Calculated properties

When a Br atom (bonded to Hf; accepting an H bond from N; one of 4 alike) of intact adsorbed HfBr4 on TiN(111) with a complete NH monolayer at the would-be N positions (adsorbate coverage of 1.08 per nm²) is calculated with RPBE ΔSCF on r²SCAN+rVV10 geometries (remark: not checked against measurements; an idealized termination), the core-level Br 3d5/2 binding-energy shift (relative to Br bonded to Hf in gaseous HfBr4, after adding the adsorbate-free surface's work function) is -5.46 eV. We ran r²SCAN ΔSCF on r²SCAN+rVV10 geometries on a Br atom (in Br3Si; bonded to Si, and to Zr of the surface) of reacted SiBr4 (split into Br3Si (on O and Zr) and Br (on Zr)) on bare (1̄11) surface of monoclinic ZrO₂ (adsorbate coverage of 0.75 per nm²) (remark: not checked against measurements; other products may be lower) and found that its core-level Br 3d5/2 binding-energy shift (relative to Br bonded to Si in gaseous SiBr4) is -0.76 eV, its initial-state part of the Br 3d5/2 shift (relative to Br bonded to Si in gaseous SiBr4) is 0.35 eV and its final-state (screening) part of the Br 3d5/2 shift (relative to Br bonded to Si in gaseous SiBr4) is -1.11 eV.